Simulation summary

According to WC, Sn₂AsSe [R3̄m, No. 166] has a density of states N(E) averaged over approximately EF ± 0.2 eV of 0.559 states/eV per atom and a mean Fermi speed of 6.838 10⁵ m/s.

At the DFT-r2SCAN level, AgCuAl [P6̄m2, No. 187] shows a volume of 14.6 Å^3/atom.

According to DFT-PBEsol, AlB₄N₅ [R3m, No. 160] has a calculated minimum direct energy gap of 3.744 eV.

At the DFT-r2SCAN level, InCdBiBr₄Cl₂ [C2, No. 5] shows a formation energy of -1.07 eV per atom.

At the DFT-r2SCAN level, Sc₂CuPd [Fm3̄m, No. 225] shows a resistivity ρ at 300 K of 16.5 uOhm cm.

According to MS-PBEl, In₃AlAsSb₃ [Amm2, No. 38] has a volume of 32.4 Å^3/atom.

According to DFT-PBEsol, Ga₃AlN₂P₂ [Cmm2, No. 35] has a θD^el of 510.2 K.

According to DFT-PBEsol, Sr2Mo4SiGe3C2 [I4mm] has a bulk modulus B0 of 146 GPa.